DFT results

Task: estimate the r²SCAN+SOC result for TiNbSi4C6 in Pmm2, #25.
Answer: calculated bandgap energy 0.00 eV

Task: estimate the r²SCAN+SOC result for Zr2TaCN in C2, #5.
Answer: formation energy per atom -1.11 eV per atom

Task: estimate the HSEsol result for Sr2SiGeO6 in P21.
Answer: calculated bandgap energy 5.62 eV

Q: What does r²SCAN+D3(BJ) give for SrCaZn in P4/nmm, #129?
A: The N(E) within ~0.2 eV of EF is 1.059 states/eV per atom.

Q: What does PBEsol give for Zn4SSe3 in Cm, #8 (-0.5% biaxial strain in the (001) plane) (remark: without LO-TO splitting)?
A: The highest optical phonon frequency at Γ is 305 cm-1.

Task: estimate the HLE16 result for MoW2N6 in C222, #21 (remark: doubtful).
Answer: one-third of the trace of the high-frequency dielectric tensor 14.90 and directionally averaged long-wavelength refractive index 3.861

Task: estimate the PBEsol+D3(BJ) result for MgCa3O4 in Cmmm, #65.
Answer: calculated bandgap energy 3.83 eV

Q: What does PBEsol give for Si7C in P-4m2, #115 (remark: without LO-TO splitting)?
A: The highest optical phonon frequency at Γ is 568 cm-1.

Q: What does AM05 give for Zn2Hg2SSeTe2 in Fmm2, #42?
A: The formation energy per atom is -0.33 eV per atom.

Task: estimate the r²SCAN+D3(BJ)-ATM result for Sr5MgO6 in C2/m (remark: without LO-TO splitting).
Answer: highest optical phonon frequency at Γ 469 cm-1

Q: What does MACE-MPA-0 (machine-learned potential) give for YScO4 in Cm, #8 (remark: without LO-TO splitting)?
A: The highest optical phonon frequency at Γ is 856 cm-1.

Q: What does r²SCAN0 give for Zn3Pb3Se5Te in P3m1, #156?
A: The calculated direct band gap is 2.444 eV.